Calculated properties

r2SCAN+DMFT at 600 K with a fixed double counting, paramagnetic, from the conductivity under 0.5 eV predicts that Co3 Ni1 in P6₃/mmc has a DMFT plasma frequency from the optical conductivity below 0.5 eV of 6.06 eV.